Ni7CoGe4Si4 [Pm] was studied in DFT-r2SCAN, where its heat of formation equals -0.4 eV per atom. GeSiO4 [C2] was studied in SevenNet-l3i5 (machine-learned potential), where its heat of formation equals -2.2 eV per atom. Within r²SCAN+D3(BJ), Sb6Se2Te7 [C2/m] is found to have a heat of formation of -0.2 eV per atom. ZnMgTe2 [P3m1] was studied in DFT-PBEsol, where its heat of formation equals -0.6 eV per atom. Within SevenNet-l3i5 (machine-learned potential), NiCoGeSi [Pmm2] is found to have a heat of formation of -0.3 eV per atom. BaPbTi2O6 [Amm2] was studied in SevenNet-0 (machine-learned potential), where its heat of formation equals -2.7 eV per atom. VNb3C3Si [P3m1] was studied in DFT-PBE, where its heat of formation equals -0.6 eV per atom. BiSb [R3m] was studied in WC (remark: doubtful: it includes the strain energy of another functional's geometry), where its heat of formation equals 0.0 eV per atom. Within rVV10, TiNb3O8 [P2/m] is found to have a heat of formation of -2.9 eV per atom. Within PBE+D3(BJ), SnSeClI [Cm] is found to have a heat of formation of -0.4 eV per atom. Zn2CuO3 [C2] was studied in DFT-PBEsol, where its heat of formation equals -1.1 eV per atom. CuCoW2O8 [C2/c] was studied in PBE+U, where its heat of formation equals -1.8 eV per atom.